Calculated properties

We ran HSE06 on LaLuTa2O8 in C2 and found that its theoretical direct gap Eg,dir is 5.866 eV.

When KClF2 in R-3m is calculated with r²SCAN, the theoretical direct gap Eg,dir is 3.882 eV.

We ran LC-ωPBE on zinc-blende SiGe in F-43m ((111) in-plane biaxial strain of +3.6%, no out-of-plane cell relaxation) and found that its theoretical direct gap Eg,dir is 6.804 eV, its E_strained − E_unstrained is 41.69 meV atom⁻¹ and its mean in-plane stress σ∥ (positive = tensile) is 8.863 GPa.

We ran HSE06 on NaZn2GaO4 in I-42m (+1% biaxial strain in the (110) plane) and found that its theoretical direct gap Eg,dir is 3.324 eV.

We ran PBEsol on gamma-CuBr in F-43m (at 1.5 GPa) and found that its theoretical direct gap Eg,dir is 0.488 eV. Experimentally, CuBr (zincblende, F-43m) at ambient pressure has a band gap of 2.99 eV.

When HfAs2O6F2 in P-3m1 is calculated with rVV10, the theoretical direct gap Eg,dir is 3.299 eV.

We ran mTASK on rock-salt silver chloride in Fm-3m (uniaxially strained by +0.8% along [111]) and found that its theoretical direct gap Eg,dir is 4.797 eV. When unstrained AgCl (Fm-3m) is measured, the smallest direct gap is 5.15 eV (single crystal, direct transition at zone centre).

We ran HSE06 on zinc-blende cadmium telluride in F-43m (pressure: 2 GPa) and found that its theoretical direct gap Eg,dir is 1.684 eV. As measured, CdTe (zinc blende, F-43m) at ambient pressure has a band gap of 1.5 eV.

We ran HSE06 on Ca4AsSbO in I4mm and found that its theoretical direct gap Eg,dir is 2.054 eV and its directionally averaged hole effective mass (harmonic mean) is 0.317 mₑ.

We ran HSEsol on Mg5SeTe4 in I-4m2 (-3% biaxial strain in the (001) plane, other dimensions held) and found that its theoretical direct gap Eg,dir is 3.074 eV.

We ran HSE06 on iron diboride in Pnma (pressure: 5 GPa) and found that its theoretical direct gap Eg,dir is 1.437 eV.

We ran evGW@r2SCAN on beta-beryllium oxide (biaxial ε∥ = -2%, (110) plane) and found that its theoretical direct gap Eg,dir is 11.30 eV. Measurements on unstrained BeO (P63mc) find a band gap of 10.5 eV (300 K, average over anisotropy).

When MgAl2HfO6 in R3 (on the lattice of MgGa2HfO6) is calculated with PBEsol, the theoretical direct gap Eg,dir is 4.778 eV.

When aluminum niobate in P2/c ((100) in-plane biaxial strain of +2%, no out-of-plane cell relaxation) is calculated with GW (G₀W₀@PBEsol), the theoretical direct gap Eg,dir is 4.969 eV.

We ran HSEsol on zinc-blende cadmium selenide in F-43m ((110) in-plane biaxial strain of +2.4%, no out-of-plane cell relaxation) and found that its theoretical direct gap Eg,dir is 1.164 eV. In the lab, unstrained CdSe (sphalerite, F-43m) shows a band gap of 1.7 eV (300 K, direct).

When BaZnTe2O7 in Ama2 is calculated with PBEsol, the theoretical direct gap Eg,dir is 1.833 eV.

When BSeCl in Amm2 (uniaxially strained by -1% along [010]) is calculated with HISS, the theoretical direct gap Eg,dir is 3.309 eV.

When NaHgSbTe4 in I-4 is calculated with HSE12s, the theoretical direct gap Eg,dir is 1.621 eV, the VRH shear modulus G is 3.61 GPa, the Hill Young's modulus EH is 9.81 GPa, the elastic constant C11 is 17.93 GPa, the elastic constant C12 is 7.01 GPa and the elastic constant C13 is 9.95 GPa.

When Ruddlesden–Popper Sr3Ti2O7 in I4/mmm is calculated with DD-r2SCANH, the theoretical direct gap Eg,dir is 4.233 eV.

When LaYMo2N6 in Pm (uniaxial strain ∥ [001]: +2.4%, transverse dimensions constant) is calculated with LDA, the theoretical direct gap Eg,dir is 1.173 eV.

When LaSeBr in P4/nmm is calculated with HSE06+D3, the theoretical direct gap Eg,dir is 1.579 eV.

We ran HSE06 on BeZnCd4S6 in Cm and found that its theoretical direct gap Eg,dir is 2.738 eV.

When Pb5HgS6 in P-3m1 is calculated with HSE12, the theoretical direct gap Eg,dir is 1.142 eV.

We ran HSE06 on PdAgO2 in C2/m and found that its theoretical direct gap Eg,dir is 1.958 eV.